formula; space group; system; experiment; method; total magnetic moment per atom [μB per atom]
MnNi3Pd; I4mm; -; -; HSE; 1.3
NiFe; Pm-3m; -; Fe0.5Ni0.5 (alloy, Fm-3m): saturation moment per atom 1.56 μB (single crystal, 300 K, disordered, volume magnetization); r²SCAN; 1.9
BaPbMnZn2As2O2; I4mm; -; -; r²SCAN; 0.5
NiAu2; C2/m; pressure: 16 GPa; -; WC; 0.1
TiCoPtZn; I-4m2; -; -; AM05; 0.0
Ni7CuN2; P4/mmm; -; -; MVS; 0.3
MnFe; P6mm; -; -; HSE; 3.4
VPt3Se5Te3; P3m1; -; -; rVV10; 0.1